First-principles data

Q: What does r2SCAN+rVV10 give for the reaction N-H* + Co(iPr-amd)2 → N-Co(iPr-amd)* + HiPr-amd (first ligand exchange; iPr-amd = N,N'-diisopropylacetamidinato) on β-Si3N4(0001) substrate with reactive-site densities of 6.0 NH2/nm² and 6.0 NH/nm² (1.50 nm² supercell)?
A: The bond distance of the new Co-N bond in the product state is 1.96 Å.